Simulation summary

crystal; space group; functional; result
tetragonal Sr5Pt2Au; I4/mcm; r²SCAN; interstitial electron count per f.u. 0.06
tetragonal AuAlBi; P4/nmm; r²SCAN; "plasma frequency 6.99 eV; rms band velocity at the Fermi level 10.9 ×10⁵ m/s; figure of merit ρ_0λ 11.4 ×10⁻¹⁶ Ω m²; minimum plasma energy ħω_p 6.25 eV; maximum Drude plasma frequency 7.34 eV; ρ × λ (best axis) 10.7 ×10⁻¹⁶ Ω m²"
cubic WFeSn; F-43m; r²SCAN; "dE_g/dP 0.9 meV/GPa; theoretical change in band gap per unit volumetric strain -0.18 eV; theoretical change in the smallest direct energy gap per unit volumetric strain -1.99 eV; hydrostatic bulk modulus 203 GPa"
triclinic Pr2Mn3Sb4S12; P-1; r²SCAN; "effective electron mass at 10° to the a direction 0.45 m0; conduction-band effective mass 14° off the ac-plane normal 0.68 m0; m_e* at 6° from the ab-plane normal 1.0 m0"
trigonal RbPbCrCl6; P312; r2SCAN+U+rVV10 shifted to the HSE06 gap; "absorption threshold for vertical transitions at α = 1 μm⁻¹ 3.53 eV; theoretical E_onset − E_g 0.09 eV; absorption threshold for vertical transitions at α = 10 μm⁻¹ 4.79 eV; α_dir(589 nm) 0.00 per μm; ideal PCE at 0.5 μm absorber thickness (direct transitions only) 0.5 %"
MgCuIn2; Cmcm; r²SCAN; "unscreened plasma energy of the conduction electrons 6.36 eV; unscreened plasma energy (minimum over polarisation directions) 5.39 eV; lowest volume plasmon energy E_p 11.95 eV; quasi-static Q_LSPR (−ε_1/ε_2) at 633 nm 0.50; fraction of incident sunlight absorbed by an opaque specimen 26 %; luminous transmittance of a 10 nm thick film 12 %"
orthorhombic UVC2; Pnma; r²SCAN; "stiffness coefficient c11 491 GPa; stiffness coefficient c12 167 GPa; stiffness coefficient c13 163 GPa; stiffness coefficient c22 313 GPa; stiffness coefficient c23 173 GPa; stiffness coefficient c33 462 GPa"
monoclinic RbHIBr; Pm; HSE06; theoretical E_gap 4.84 eV
FrPtIO6; P312; HSE06; "theoretical minimum direct band gap 3.82 eV; theoretical band-gap energy (incl. SOC) 3.58 eV; theoretical smallest direct gap including spin–orbit coupling (SOC) 3.59 eV"
orthorhombic RbPu2Cl7; Cmmm; r2SCAN+U; "number of electrons in occupied 4p states per Rb atom 6.0; VBM-referenced center of mass of the occupied Rb 4p partial DOS -10.30 eV; number of electrons in occupied 6d states per Pu atom 1.8; number of electrons in occupied 5f states per Pu atom 5.2; VBM-referenced center of mass of the occupied Pu 5f partial DOS -0.57 eV; number of electrons in occupied 3p states per Cl atom 5.4"
monoclinic La2Mg2Sn3; C2/m; r²SCAN; "plasma frequency 2.44 eV; rms band velocity at the Fermi level 3.94 ×10⁵ m/s; figure of merit ρ_0λ 34.0 ×10⁻¹⁶ Ω m²; minimum plasma energy ħω_p 1.82 eV; maximum Drude plasma frequency 2.86 eV; ρ × λ (best axis) 24.8 ×10⁻¹⁶ Ω m²"
trigonal EuAl2Si2O8; P-3; r²SCAN; formation energy per atom -3.23 eV per atom
tetragonal VZnSn4; P4/mcc; r²SCAN; "plasma frequency 3.12 eV; rms band velocity at the Fermi level 3.97 ×10⁵ m/s; figure of merit ρ_0λ 22.2 ×10⁻¹⁶ Ω m²; minimum plasma energy ħω_p 2.84 eV; maximum Drude plasma frequency 3.61 eV; ρ × λ (best axis) 16.9 ×10⁻¹⁶ Ω m²"
Cs6Fe3Br14; P1; r2SCAN+U+rVV10; "average net Bader charge per Cs atom 0.85 e; average net Bader charge per Fe atom 1.37 e; average net Bader charge per Br atom -0.66 e"
Cr3Ni12Cu; P4/mmm; r²SCAN; "μ_0M_s 0.30 T; spin polarization of the density of states at the Fermi level 82 %"
triclinic HgBe2In2I6; P-1; r2SCAN+rVV10; theoretical smallest direct gap including spin–orbit coupling (SOC) 2.13 eV